Relaxed structures from a DFT study of these cases:
- an N vacancy with added H near the interface of Si3N4 on Si(001)
- an N vacancy near the interface of Si3N4 on Si(001)

They can include metastable forms and reference structures, such as a clean host or a free molecule. Learned potentials proposed many of the starting structures, and made any amorphous part.

A periodic cell (H19N71Si163, charge +1, net moment 1 μB), relaxed in HSE06:
253
Lattice="11.5491 0 0 0 11.5491 0 0.5542 0.4135 28.1478" pbc="T T T"
N 6.857 3.515 0.03
N 11.398 5.014 0.085
Si 6.571 8.917 0.063
H 0.073 5.988 0.239
N 6.572 10.599 0.169
N 4.032 3.957 0.47
N 4.157 0.178 0.6
Si 9.725 0.435 0.83
Si 9.926 4.536 0.977
Si 9.724 8.449 0.973
Si 2.477 3.472 1.153
Si 5.637 3.791 1.215
Si 2.544 11.509 1.261
Si 2.818 7.72 1.355
Si 5.644 11.384 1.444
Si 5.21 7.814 1.573
Si 9.973 2.357 2.227
Si 2.121 5.659 2.355
Si 9.773 6.37 2.375
Si 5.886 5.789 2.522
Si 9.633 10.183 2.493
Si 5.986 1.906 2.58
Si 2.163 9.631 2.6
Si 2.271 1.809 2.709
Si 5.715 9.655 2.959
Si 8.034 2.155 3.726
Si 0.181 6.046 3.709
Si 0.204 2.145 3.797
Si 7.876 6.041 3.777
Si 0.097 9.873 3.781
Si 3.963 5.761 3.894
Si 7.828 9.838 3.966
Si 4.146 1.927 4.064
Si 3.836 9.728 4.242
Si 0.18 4.104 5.119
Si 7.928 4.071 5.121
Si 0.163 7.917 5.149
Si 0.162 0.22 5.199
Si 7.892 0.266 5.229
Si 7.853 7.876 5.249
Si 4.043 3.922 5.311
Si 3.945 7.688 5.324
Si 4.002 0.121 5.503
Si 9.824 4.055 6.522
Si 9.806 0.178 6.605
Si 2.058 4.029 6.57
Si 6.018 4.029 6.563
Si 2.017 7.839 6.617
Si 5.927 7.833 6.601
Si 9.807 7.853 6.56
Si 2.007 0.201 6.694
Si 6.012 0.185 6.688
Si 9.807 2.149 7.92
Si 9.808 5.945 7.941
Si 5.973 2.147 7.981
Si 2.032 2.153 7.99
Si 2.048 5.93 7.965
Si 5.964 5.93 7.961
Si 2.063 9.763 7.973
Si 5.967 9.752 7.972
Si 9.801 9.765 7.952
Si 4.003 2.156 9.294
Si 7.904 2.152 9.317
Si 11.705 5.935 9.341
Si 4.004 5.959 9.286
Si 7.882 5.95 9.313
Si 7.878 9.738 9.337
Si 11.712 9.743 9.348
Si 4.013 9.774 9.303
Si 11.68 2.152 9.351
Si 4.01 0.185 10.59
Si 7.884 0.184 10.595
Si 11.712 0.173 10.619
Si 3.992 4.073 10.678
Si 7.874 4.069 10.713
Si 11.709 4.064 10.741
Si 4.008 7.849 10.698
Si 7.864 7.822 10.739
Si 11.717 7.822 10.749
Si 5.943 0.223 11.913
Si 2.097 0.206 11.951
Si 5.908 4.091 12.038
Si 9.793 11.67 11.952
Si 2.104 4.085 12.092
Si 9.79 4.081 12.087
Si 2.112 7.836 12.118
Si 5.911 7.835 12.098
Si 9.785 7.794 12.109
Si 9.81 2.059 13.241
Si 2.137 2.108 13.343
Si 5.877 2.129 13.298
Si 2.065 9.861 13.326
Si 5.972 9.877 13.275
Si 9.78 9.771 13.355
Si 2.129 5.936 13.595
Si 5.874 5.919 13.554
Si 9.793 5.927 13.59
Si 7.86 2.018 14.493
Si 11.718 2.03 14.582
Si 4.041 10.026 14.565
Si 7.849 9.755 14.688
Si 11.696 9.788 14.704
Si 4.02 2.196 14.772
Si 7.802 5.862 14.916
Si 11.751 5.936 14.982
Si 4.016 5.934 15.103
Si 7.843 11.751 15.924
Si 7.886 3.735 16.032
Si 4.099 8.227 15.971
Si 11.64 11.735 16.009
Si 3.998 0.291 16.114
Si 11.699 3.799 16.084
Si 7.758 7.881 16.154
Si 11.823 7.993 16.237
Si 3.975 3.815 16.542
H 9.607 9.821 17.14
Si 9.688 0.682 17.276
Si 9.787 3.146 17.282
Si 9.733 8.327 17.304
Si 5.888 8.564 17.45
Si 2.329 8.707 17.38
Si 6.008 11.725 17.373
Si 1.984 11.8 17.391
Si 6.179 3.232 17.573
Si 1.789 3.314 17.71
N 6.092 10.167 18.155
N 2.108 10.266 18.255
N 6.229 1.571 18.491
N 1.634 1.654 18.474
N 2.74 7.471 18.539
N 6.694 4.412 18.819
N 5.615 7.473 18.77
H 6.864 10.127 18.829
N 9.781 3.985 18.883
N 1.308 4.531 18.918
H 11.566 7.229 18.911
H 6.438 7.003 19.12
N 3.969 5.155 19.327
Si 4.145 6.888 19.388
N 11.155 9.885 19.441
Si 9.956 11.15 19.382
Si 1.343 7.368 19.547
Si 8.21 4.14 19.645
Si 9.841 8.719 19.612
Si 11.317 4.246 19.753
Si 1.266 10.159 19.794
Si 5.365 4.39 19.946
Si 0.796 1.371 20.034
H 5.003 2.901 20.115
N 8.775 10.087 20.116
N 10.693 0.859 20.216
Si 6.425 1.677 20.205
Si 2.448 4.913 20.213
H 10.09 1.641 20.432
N 7.65 2.747 20.633
N 0.492 2.926 20.64
N 1.662 8.748 20.567
N 1.737 6.339 20.806
N 1.62 11.551 20.801
H 6.191 8.805 20.941
H 4.03 10.232 20.879
N 9.314 7.78 20.991
N 8.374 5.097 21.083
N 4.161 7.124 21.175
N 10.935 5.059 21.266
N 5.947 0.65 21.494
N 5.727 4.945 21.523
Si 2.593 7.707 21.535
H 6.59 5.48 21.569
Si 8.39 9.246 21.605
N 3.103 4.321 21.717
Si 9.611 6.176 21.694
N 6.656 9.288 21.706
N 4.02 10.404 21.884
Si 11.236 3.472 22.03
Si 8.28 3.639 22
Si 4.295 5.63 22.15
Si 2.679 11.474 22.221
N 3.229 1.575 22.332
N 9.743 2.763 22.32
Si 5.709 10.588 22.31
Si 4.948 1.836 22.357
H 11.617 8.727 22.481
Si 2.519 3.095 22.798
H 11.041 11.547 22.821
N 11.323 7.94 23.045
N 2.431 8.072 23.117
N 0.831 3.023 23.187
N 8.995 9.547 23.236
N 9.289 6.426 23.421
N 7.996 3.823 23.698
Si 9.838 8.086 23.834
N 2.117 10.846 23.797
N 10.909 11.526 23.83
N 8.235 0.936 23.889
Si 9.105 2.413 23.878
N 4.257 5.886 23.857
Si 1.127 7.414 23.935
N 5.466 1.961 23.978
N 6.088 10.806 24.011
N 1.397 5.769 24.066
H 4.457 7.939 24.199
Si 9.255 11.076 24.209
N 3.109 3.497 24.341
Si 2.679 9.248 24.314
Si 6.633 0.832 24.544
H 0.642 5.255 24.512
Si 8.401 5.335 24.49
Si 2.857 5.173 24.724
N 4.317 8.823 24.674
Si 12.007 2.744 24.824
Si 0.822 11.542 24.785
N 7.043 6.287 24.889
N 10.294 2.545 25.019
Si 5.495 5.63 25.014
Si 4.458 2.779 25.139
N 1.413 8.433 25.317
Si 5.575 9.75 25.299
N 1.306 1.49 25.54
N 10.111 8.4 25.551
N 5.225 4.143 25.806
N 11.961 4.088 25.88
N 8.818 10.823 25.877
N 9.121 4.886 26.009
Si 10.32 3.729 26.231
N 11.918 10.711 26.154
N 6.594 0.963 26.262
N 6.989 8.827 26.285
Si 11.675 9.037 26.261
N 3.923 1.721 26.373
Si 6.766 7.065 26.445
Si 8.827 9.207 26.365
N 2.818 5.323 26.463
N 5.181 6.525 26.544
N 4.748 10.56 26.52
Si 5.034 0.602 27.04
Si 2.298 1.712 26.975
H 4.037 10.012 26.984
Si 4.436 5.074 27.076
Si 8.021 11.902 27.093
Si 1.42 4.571 27.152
H 10.261 3.222 27.602
Si 8.58 5.065 27.683
N 7.778 6.562 27.69
Si 12 11.063 27.84
N 9.053 1.308 27.932
N 2.055 3.188 27.945
N 11.602 9.241 28.023
N 2.031 11.88 28.019
H 7.754 2.963 28.137
H 8.373 7.29 28.075
H 2.999 8.322 28.072
N 8.848 8.965 28.066

A periodic cell (H19N71Si163), relaxed in HSE06:
253
Lattice="11.5491 0 0 0 11.5491 0 0.5542 0.4135 28.1478" pbc="T T T"
N 6.862 3.491 0.043
N 11.411 4.993 0.077
Si 6.577 8.894 0.071
H 0.065 5.976 0.203
N 6.58 10.579 0.177
N 4.04 3.9 0.452
N 4.158 0.177 0.583
Si 9.725 0.429 0.836
Si 9.943 4.517 0.977
Si 9.739 8.437 0.992
Si 2.478 3.453 1.138
Si 5.634 3.77 1.216
Si 2.548 11.507 1.249
Si 2.816 7.719 1.354
Si 5.64 11.373 1.433
Si 5.206 7.809 1.58
Si 9.974 2.351 2.234
Si 2.124 5.654 2.345
Si 9.782 6.356 2.375
Si 5.878 5.78 2.518
Si 9.631 10.183 2.5
Si 5.983 1.893 2.584
Si 2.161 9.635 2.596
Si 2.267 1.804 2.707
Si 5.704 9.655 2.96
Si 8.029 2.16 3.729
Si 0.187 6.048 3.709
Si 0.204 2.149 3.801
Si 7.872 6.044 3.77
Si 0.096 9.886 3.784
Si 3.957 5.769 3.894
Si 7.818 9.849 3.966
Si 4.14 1.934 4.064
Si 3.826 9.74 4.243
Si 0.175 4.112 5.121
Si 7.918 4.081 5.121
Si 0.157 7.927 5.145
Si 0.155 0.231 5.207
Si 7.883 0.276 5.233
Si 7.841 7.885 5.243
Si 4.033 3.932 5.31
Si 3.933 7.7 5.325
Si 3.989 0.134 5.508
Si 9.815 4.074 6.522
Si 9.795 0.197 6.609
Si 2.051 4.046 6.573
Si 6.006 4.05 6.563
Si 2.005 7.861 6.618
Si 5.915 7.854 6.599
Si 9.795 7.873 6.554
Si 1.998 0.223 6.703
Si 5.999 0.206 6.691
Si 9.792 2.171 7.922
Si 9.792 5.97 7.937
Si 2.021 2.178 8.001
Si 5.957 2.171 7.984
Si 2.032 5.952 7.963
Si 5.945 5.953 7.961
Si 2.046 9.786 7.978
Si 5.952 9.775 7.976
Si 9.786 9.785 7.953
Si 3.992 2.192 9.305
Si 7.886 2.185 9.319
Si 3.983 5.994 9.285
Si 7.864 5.982 9.309
Si 11.688 5.966 9.337
Si 3.996 9.806 9.306
Si 7.862 9.769 9.341
Si 11.662 2.185 9.355
Si 11.694 9.774 9.353
Si 3.99 0.219 10.597
Si 7.862 0.22 10.6
Si 11.691 0.208 10.623
Si 3.97 4.118 10.685
Si 7.85 4.108 10.712
Si 11.677 4.103 10.741
Si 3.986 7.884 10.701
Si 7.844 7.852 10.739
Si 11.706 7.851 10.748
Si 5.922 0.264 11.923
Si 2.074 0.251 11.957
Si 5.888 4.155 12.042
Si 9.77 11.723 11.957
Si 2.07 4.13 12.087
Si 9.759 4.127 12.093
Si 9.771 7.822 12.099
Si 2.094 7.879 12.131
Si 5.888 7.876 12.099
Si 9.763 2.113 13.258
Si 2.082 2.16 13.343
Si 5.822 2.189 13.284
Si 9.775 9.805 13.327
Si 2.056 9.912 13.338
Si 5.954 9.911 13.283
Si 2.107 5.971 13.599
Si 5.857 5.982 13.576
Si 9.765 5.974 13.601
Si 7.791 2.099 14.486
Si 11.67 2.097 14.604
Si 4.032 10.076 14.588
Si 7.859 9.786 14.666
Si 11.669 9.849 14.695
Si 3.964 2.271 14.757
Si 7.784 5.953 14.954
Si 11.728 5.977 14.983
Si 3.988 5.956 15.113
Si 7.802 0.238 15.854
Si 11.563 0.24 16.013
Si 7.805 3.815 16.035
Si 4.079 8.244 15.964
Si 3.977 0.383 16.099
Si 11.676 3.861 16.125
Si 7.813 7.985 16.221
Si 11.793 8.044 16.209
Si 3.966 3.84 16.581
Si 9.587 0.79 17.241
Si 1.938 0.3 17.335
Si 6.013 0.264 17.342
Si 9.709 3.259 17.262
Si 2.283 8.748 17.345
H 9.74 9.931 17.272
Si 9.803 8.431 17.41
Si 5.873 8.622 17.432
Si 6.18 3.227 17.648
Si 1.781 3.367 17.757
N 6.003 10.243 18.116
N 2.04 10.322 18.195
N 1.609 1.68 18.419
N 6.353 1.592 18.465
N 2.605 7.566 18.567
H 11.546 6.659 18.692
N 5.518 7.609 18.791
N 9.684 4.094 18.854
N 6.598 4.457 18.854
N 1.26 4.52 19.013
H 5.467 10.248 18.978
H 6.323 7.183 19.236
N 3.883 5.236 19.322
Si 4.066 6.946 19.385
Si 1.08 7.381 19.395
Si 9.182 11.598 19.486
Si 8.119 4.205 19.68
Si 11.222 4.211 19.738
Si 10.116 8.675 19.734
N 11.855 8.889 19.85
N 10.835 0.335 19.915
Si 0.732 1.287 19.904
H 4.723 2.907 19.944
Si 5.216 4.297 19.945
Si 1.574 10.104 19.863
Si 7.164 1.271 20.102
Si 2.364 5.095 20.234
N 9.123 10.012 20.237
N 11.787 2.768 20.521
N 7.632 2.822 20.622
N 2.8 9.289 20.699
H 3.705 9.733 20.717
N 1.683 6.621 20.775
H 6.318 8.881 20.821
H 10.962 11.332 20.753
N 1.607 11.574 20.813
N 9.38 7.704 21.019
N 8.34 5.11 21.155
N 4.225 7.058 21.201
N 10.936 4.99 21.282
N 6.25 0.641 21.467
Si 2.744 7.807 21.517
N 5.629 4.763 21.56
H 6.503 5.289 21.585
Si 8.5 9.151 21.62
N 2.951 4.455 21.726
Si 9.625 6.123 21.731
N 6.764 9.261 21.652
Si 11.177 3.356 21.977
Si 8.266 3.599 22.004
N 3.185 1.671 22.218
Si 4.278 5.589 22.158
Si 2.656 11.525 22.24
N 9.701 2.68 22.345
Si 5.947 10.602 22.332
N 4.29 11.011 22.274
Si 4.825 1.179 22.383
H 11.602 8.773 22.566
Si 2.501 3.143 22.74
H 11.023 11.515 22.862
N 0.814 2.984 23.126
N 11.348 7.947 23.089
N 2.44 8.121 23.099
N 9.018 9.482 23.28
N 9.347 6.379 23.472
N 7.995 3.797 23.722
N 2.062 10.856 23.794
N 5.402 1.802 23.899
Si 9.102 2.4 23.909
N 4.264 5.885 23.865
Si 1.172 7.426 23.932
Si 9.868 8.038 23.883
N 10.879 11.499 23.864
N 8.259 0.923 23.95
N 1.421 5.783 24.069
N 6.336 10.7 24.063
H 4.462 7.948 24.194
Si 9.229 11.034 24.242
N 3.094 3.486 24.298
Si 2.697 9.283 24.315
H 0.645 5.274 24.475
Si 8.422 5.298 24.506
Si 6.657 0.796 24.558
Si 2.871 5.159 24.714
N 4.344 8.84 24.663
Si 12.021 2.746 24.781
Si 0.792 11.535 24.799
N 7.065 6.258 24.897
N 10.316 2.538 25.024
Si 4.444 2.719 25.049
Si 5.516 5.589 24.995
N 1.453 8.441 25.329
Si 5.64 9.72 25.298
N 1.293 1.487 25.533
N 10.14 8.363 25.6
N 5.236 4.074 25.743
N 11.986 4.089 25.849
N 8.832 10.787 25.921
N 9.136 4.851 26.037
Si 10.356 3.712 26.234
N 11.916 10.7 26.174
N 6.605 0.98 26.273
N 3.914 1.707 26.341
N 7.007 8.78 26.323
Si 11.702 9.022 26.278
Si 8.849 9.172 26.4
N 2.842 5.279 26.455
N 5.206 6.451 26.547
Si 6.781 7.015 26.458
N 4.793 10.559 26.495
H 4.045 10.024 26.914
Si 5.038 0.608 27.018
Si 2.296 1.702 26.955
Si 4.459 4.991 27.043
Si 1.433 4.553 27.133
Si 8.025 11.889 27.101
H 10.346 3.214 27.613
Si 8.592 5.033 27.698
N 7.789 6.528 27.716
N 9.05 1.304 27.942
N 2.05 3.169 27.941
Si 12.004 11.055 27.853
N 11.62 9.232 28.047
N 2.034 11.874 28.014
H 7.754 2.937 28.145
H 8.384 7.262 28.088
H 3.002 8.324 28.07
N 8.856 8.936 28.101

A periodic cell (H19N71Si163, charge -1, net moment 1 μB), relaxed in HSE06:
253
Lattice="11.5491 0 0 0 11.5491 0 0.5542 0.4135 28.1478" pbc="T T T"
H 7.199 2.529 0.002
N 6.865 3.497 0.053
N 11.414 5.005 0.08
Si 6.591 8.898 0.055
H 0.041 5.997 0.179
N 6.607 10.581 0.199
N 4.037 3.933 0.465
N 4.169 0.183 0.6
Si 9.736 0.434 0.831
Si 9.944 4.521 0.973
Si 9.755 8.444 0.977
Si 2.476 3.471 1.14
Si 5.633 3.781 1.218
Si 2.559 11.514 1.256
Si 2.824 7.725 1.354
Si 5.653 11.372 1.439
Si 5.217 7.818 1.572
Si 9.979 2.355 2.231
Si 2.123 5.663 2.348
Si 9.786 6.363 2.372
Si 5.88 5.789 2.519
Si 9.638 10.184 2.495
Si 5.985 1.899 2.584
Si 2.165 9.639 2.597
Si 2.272 1.815 2.707
Si 5.708 9.655 2.964
Si 8.032 2.165 3.727
Si 0.186 6.052 3.71
Si 0.206 2.153 3.801
Si 7.876 6.05 3.768
Si 0.099 9.886 3.783
Si 3.958 5.774 3.894
Si 7.824 9.847 3.963
Si 4.142 1.939 4.066
Si 3.829 9.741 4.245
Si 0.175 4.115 5.122
Si 7.919 4.085 5.119
Si 0.156 7.929 5.148
Si 0.156 0.232 5.205
Si 7.883 0.277 5.229
Si 7.842 7.887 5.244
Si 4.032 3.936 5.31
Si 3.932 7.702 5.327
Si 3.988 0.136 5.507
Si 9.813 4.075 6.521
Si 9.794 0.197 6.606
Si 2.05 4.048 6.574
Si 6.005 4.052 6.562
Si 2.003 7.861 6.621
Si 5.914 7.855 6.599
Si 9.794 7.874 6.556
Si 1.996 0.223 6.703
Si 5.998 0.205 6.688
Si 9.787 2.171 7.92
Si 9.789 5.97 7.938
Si 2.017 2.178 8
Si 5.952 2.171 7.98
Si 2.028 5.952 7.966
Si 5.941 5.954 7.961
Si 2.043 9.786 7.979
Si 5.948 9.775 7.975
Si 9.782 9.786 7.954
Si 3.988 2.19 9.305
Si 7.88 2.184 9.315
Si 3.979 5.992 9.288
Si 7.858 5.981 9.308
Si 11.683 5.964 9.339
Si 3.992 9.804 9.308
Si 7.857 9.768 9.341
Si 11.656 2.184 9.354
Si 11.689 9.772 9.354
Si 3.984 0.218 10.598
Si 7.852 0.22 10.596
Si 11.683 0.207 10.623
Si 3.964 4.114 10.687
Si 7.84 4.105 10.709
Si 11.668 4.099 10.743
Si 7.837 7.849 10.739
Si 3.98 7.882 10.704
Si 11.699 7.849 10.751
Si 5.915 0.261 11.924
Si 2.066 0.249 11.957
Si 5.882 4.148 12.045
Si 9.759 11.721 11.952
Si 2.062 4.125 12.087
Si 9.745 4.122 12.09
Si 9.762 7.817 12.101
Si 2.086 7.875 12.134
Si 5.882 7.871 12.103
Si 9.751 2.109 13.255
Si 2.077 2.156 13.345
Si 5.817 2.183 13.29
Si 9.756 9.805 13.32
Si 2.042 9.91 13.339
Si 5.944 9.909 13.284
Si 2.097 5.965 13.601
Si 5.847 5.974 13.579
Si 9.75 5.964 13.601
Si 7.786 2.088 14.495
Si 11.658 2.093 14.598
Si 4.02 10.072 14.585
Si 7.847 9.783 14.67
Si 11.645 9.847 14.686
Si 3.958 2.269 14.763
Si 7.772 5.946 14.961
Si 11.712 5.962 14.979
Si 3.978 5.949 15.116
Si 7.794 11.778 15.871
Si 11.544 0.239 16.005
Si 7.803 3.804 16.042
Si 4.052 8.238 15.954
Si 3.964 0.377 16.097
Si 11.678 3.846 16.128
Si 7.787 7.984 16.225
Si 11.748 8.034 16.186
Si 3.964 3.832 16.597
Si 1.919 0.278 17.324
Si 9.582 0.782 17.259
Si 9.713 3.244 17.265
Si 2.228 8.711 17.31
H 9.718 9.921 17.267
Si 5.995 0.254 17.353
Si 9.775 8.422 17.42
Si 5.837 8.621 17.431
Si 6.181 3.212 17.66
Si 1.783 3.332 17.768
N 5.963 10.236 18.121
N 1.989 10.29 18.143
N 1.61 1.646 18.424
N 6.348 1.58 18.47
N 2.527 7.463 18.464
H 11.477 6.612 18.723
N 6.626 4.452 18.842
N 5.469 7.597 18.764
N 9.699 4.059 18.861
N 1.268 4.481 19.016
H 5.4 10.232 18.969
N 3.882 5.239 19.302
H 6.262 7.234 19.278
Si 4.007 6.967 19.373
Si 1.047 7.337 19.376
Si 9.194 11.596 19.521
Si 8.132 4.182 19.683
Si 11.238 4.173 19.75
Si 10.108 8.665 19.748
N 11.847 8.861 19.829
Si 1.619 10.056 19.842
N 10.857 0.307 19.945
Si 0.774 1.233 19.941
H 4.746 2.934 19.91
Si 5.231 4.329 19.926
Si 7.13 1.249 20.127
Si 2.381 5.069 20.23
N 9.123 10.007 20.243
N 11.811 2.73 20.536
N 2.889 9.143 20.456
N 7.634 2.802 20.632
N 1.689 6.591 20.749
H 10.994 11.249 20.742
N 1.681 11.519 20.821
H 6.27 8.901 20.893
N 9.362 7.703 21.029
H 3.601 9.739 20.964
N 8.364 5.095 21.147
N 4.218 7.03 21.196
N 10.951 4.965 21.287
N 6.158 0.655 21.488
N 5.668 4.821 21.525
H 6.521 5.378 21.536
Si 2.747 7.805 21.466
Si 8.463 9.172 21.63
N 2.978 4.427 21.724
Si 9.637 6.117 21.731
N 6.75 9.335 21.675
Si 11.198 3.33 21.985
Si 8.277 3.595 22.006
Si 4.29 5.585 22.149
N 3.296 1.651 22.247
Si 5.064 1.837 22.246
N 4.156 10.562 22.178
Si 5.795 10.647 22.327
Si 2.813 11.535 22.26
N 9.711 2.671 22.352
H 11.586 8.737 22.495
Si 2.54 3.104 22.743
H 11.05 11.52 22.871
N 2.426 8.185 23.033
N 0.843 2.963 23.13
N 11.347 7.939 23.064
N 9.022 9.492 23.287
N 9.349 6.38 23.472
N 8.01 3.802 23.723
N 2.115 10.927 23.826
Si 9.108 2.397 23.915
N 4.276 5.883 23.86
Si 1.194 7.466 23.901
Si 9.874 8.046 23.871
N 10.899 11.507 23.872
N 8.262 0.922 23.964
N 5.466 1.889 23.955
N 1.449 5.818 24.044
N 6.256 10.745 24.067
H 4.476 7.963 24.183
Si 2.743 9.341 24.239
Si 9.247 11.042 24.244
N 3.106 3.491 24.312
H 0.651 5.309 24.405
Si 8.425 5.304 24.505
Si 6.648 0.805 24.564
Si 2.877 5.169 24.706
N 4.335 8.814 24.715
Si 0.489 2.76 24.785
Si 0.823 11.556 24.803
N 7.07 6.265 24.908
N 10.329 2.553 25.024
Si 5.515 5.611 25.006
Si 4.465 2.745 25.082
N 1.47 8.481 25.285
Si 5.614 9.74 25.294
N 1.293 1.51 25.563
N 10.158 8.372 25.59
N 5.233 4.109 25.779
N 11.994 4.118 25.837
N 8.849 10.796 25.928
N 9.137 4.858 26.041
Si 10.369 3.731 26.227
N 11.928 10.72 26.177
N 6.612 0.971 26.294
N 7.023 8.794 26.328
Si 11.729 9.038 26.251
N 3.928 1.72 26.364
Si 8.867 9.178 26.391
N 2.841 5.308 26.455
Si 6.788 7.033 26.461
N 4.799 10.551 26.536
N 5.208 6.486 26.558
H 4.036 10.021 26.932
Si 5.045 0.606 27.029
Si 2.305 1.718 26.965
Si 1.436 4.574 27.126
Si 4.454 5.033 27.055
Si 8.035 11.892 27.106
H 10.369 3.232 27.609
Si 8.591 5.039 27.697
N 7.789 6.534 27.725
N 9.058 1.314 27.947
N 2.052 3.192 27.945
Si 12.018 11.059 27.85
N 11.64 9.235 28.037
N 2.042 11.89 28.027
H 8.396 7.266 28.086
H 3.004 8.324 28.072
N 8.873 8.935 28.095
